DFT results

2D NbOCl2 (monolayer, NbOI2 prototype), at +4% strain along the metal-oxygen chain axis with the other axis held, relaxed from a polar start
functional: DFT (PBEsol)
remark: not checked against measurements
2D stress along the metal-oxygen chain axis (positive if tensile): 3.02 N/m
2D stress along the halogen-bridged axis (positive if tensile): 0.25 N/m

low-density amorphous InGaZnO4 (5.53 g/cm³), O atom (bonded to 1 In and 2 Ga; to 2 In and 1 Ga without the defect; 3.05 Å from the defect) at interstitial H (charge -1; as a hydroxyl; nearest metals In at 2.5 Å, Ga at 2.5 Å, Ga at 2.6 Å, Zn at 2.6 Å and In at 3.1 Å)
functional: HSE06 on r2SCAN geometries
remark: such values missed their lab check; a learned potential made the glass; metals trap two of the electrons, and in HSE06 such forms are almost never as stable as charge +1; includes a lasting rearrangement of the glass
¹⁷O quadrupole coupling C_Q (eQV_zz/h): 5.97 MHz